Compound & Space group & System & Functional & Remark & Surface energy [J/m²] \\
\hline
Na2Li2IrO4 & C2/m & (001) surface, 18.0 Å film & DFT (r2SCAN) & - & 0.46 \\
Hf$_{4}$InGaN$_{2}$ & P$\bar{6}$m2, #187 & (11$\bar{2}$0)-oriented surface, 6.4 Å film & optB88-vdW & doubtful: it includes the strain energy of another functional's geometry & 1.99 \\